Simulation summary

We ran PBEsol on SnCaSe2 (R-3m, rhombohedral) and found that its C13 is 41.20 GPa, its C33 is 85.25 GPa, its C44 is 44.40 GPa, its Hill-averaged Poisson ratio is 0.263, its polycrystalline longitudinal elastic wave velocity vl is 4.323 km s⁻¹ and its shear sound speed (polycrystalline) is 2.451 km s⁻¹.

When AlHfC2 (P4/mmm, tetragonal) is calculated with PBEsol, the C13 is 111.6 GPa, the C33 is 365.9 GPa, the C44 is 86.66 GPa, the Hill-averaged Poisson ratio is 0.269, the polycrystalline longitudinal elastic wave velocity vl is 6.518 km s⁻¹ and the shear sound speed (polycrystalline) is 3.667 km s⁻¹.

We ran PBEsol on ZnLuCa (I4mm, tetragonal) and found that its C13 is 27.77 GPa, its C33 is 66.36 GPa, its C44 is 29.50 GPa, its polarization-averaged intraband plasma energy is 3.107 eV, its free-carrier plasma energy in the ab plane is 3.164 eV and its Drude plasma frequency for light polarized along c is 2.992 eV.

When InIr2Ti (P4/mmm, tetragonal) is calculated with PBEsol, the C13 is 180.8 GPa, the C33 is 348.8 GPa, the C44 is 95.09 GPa, the polarization-averaged intraband plasma energy is 4.087 eV, the free-carrier plasma energy in the ab plane is 2.058 eV and the Drude plasma frequency for light polarized along c is 6.452 eV.

We ran r2SCAN on MgCdSi2P4 (I-4) and found that its C13 is 66.82 GPa, its C33 is 101.6 GPa, its C44 is 57.18 GPa, its Hill-averaged Poisson ratio is 0.287, its polycrystalline longitudinal elastic wave velocity vl is 6.599 km s⁻¹ and its shear sound speed (polycrystalline) is 3.608 km s⁻¹.

We ran LDA on GaAsO3 (R3m, rhombohedral) and found that its C13 is 41.79 GPa, its C33 is 146.2 GPa, its C44 is 12.01 GPa, its Hill-averaged Poisson ratio is 0.405, its polycrystalline longitudinal elastic wave velocity vl is 5.131 km s⁻¹ and its shear sound speed (polycrystalline) is 2.054 km s⁻¹.

We ran PBEsol on BiTaNa2O6 (R3, rhombohedral) and found that its C13 is 92.15 GPa, its C33 is 186.8 GPa, its C44 is 64.73 GPa, its Hill-averaged Poisson ratio is 0.278, its polycrystalline longitudinal elastic wave velocity vl is 5.558 km s⁻¹ and its shear sound speed (polycrystalline) is 3.080 km s⁻¹.

When ZnSrOTe (P63mc, hexagonal) is calculated with PBEsol, the C13 is 27.34 GPa, the C33 is 70.94 GPa, the C44 is 22.58 GPa, the Hill-averaged Poisson ratio is 0.288, the polycrystalline longitudinal elastic wave velocity vl is 3.981 km s⁻¹ and the shear sound speed (polycrystalline) is 2.173 km s⁻¹.

When GaZn2EuSi (I4mm, tetragonal) is calculated with r2SCAN, the C13 is 45.58 GPa, the C33 is 142.2 GPa, the C44 is 64.52 GPa, the largest local spin magnetic moment μ_spin is 6.821 Bohr magnetons, the Hill-averaged Poisson ratio is 0.201 and the polycrystalline longitudinal elastic wave velocity vl is 4.632 km s⁻¹.

We ran PBEsol on CsScS2 (R-3m) and found that its C13 is 28.23 GPa, its C33 is 112.4 GPa, its C44 is 31.17 GPa, its Hill-averaged Poisson ratio is 0.244, its polycrystalline longitudinal elastic wave velocity vl is 4.788 km s⁻¹ and its shear sound speed (polycrystalline) is 2.786 km s⁻¹.

When CuAuPtHf (I-4m2, tetragonal) is calculated with PBEsol, the C13 is 171.8 GPa, the C33 is 283.4 GPa, the C44 is 80.15 GPa, the polarization-averaged intraband plasma energy is 2.627 eV, the free-carrier plasma energy in the ab plane is 3.012 eV and the Drude plasma frequency for light polarized along c is 1.600 eV.

We ran PBEsol on WNi3 (I4/mmm) and found that its C13 is 216.7 GPa, its C33 is 388.3 GPa, its C44 is 160.1 GPa, its polarization-averaged intraband plasma energy is 4.257 eV, its free-carrier plasma energy in the ab plane is 4.878 eV and its Drude plasma frequency for light polarized along c is 2.605 eV.

When Na2AgPO4 (I-42m) is calculated with PBEsol, the C13 is 49.46 GPa, the C33 is 85.26 GPa, the C44 is 24.48 GPa, the Hill-averaged Poisson ratio is 0.354, the polycrystalline longitudinal elastic wave velocity vl is 4.991 km s⁻¹ and the shear sound speed (polycrystalline) is 2.371 km s⁻¹.

When MoAs (P-6m2, hexagonal) is calculated with r2SCAN, the C13 is 144.9 GPa, the C33 is 421.7 GPa, the C44 is 153.6 GPa, the Hill-averaged Poisson ratio is 0.250, the polycrystalline longitudinal elastic wave velocity vl is 6.344 km s⁻¹ and the shear sound speed (polycrystalline) is 3.662 km s⁻¹.

When Ag3Co2 (R-3m, rhombohedral) is calculated with PBEsol, the C13 is 88.30 GPa, the C33 is 231.6 GPa, the C44 is 41.71 GPa, the largest local spin magnetic moment μ_spin is 1.798 Bohr magnetons, the Hill-averaged Poisson ratio is 0.342 and the polycrystalline longitudinal elastic wave velocity vl is 4.630 km s⁻¹.

We ran PBEsol on SrLi4Sb2 (R-3m, rhombohedral) and found that its C13 is 9.51 GPa, its C33 is 67.23 GPa, its C44 is 20.30 GPa, its Hill-averaged Poisson ratio is 0.174, its polycrystalline longitudinal elastic wave velocity vl is 4.243 km s⁻¹ and its shear sound speed (polycrystalline) is 2.667 km s⁻¹.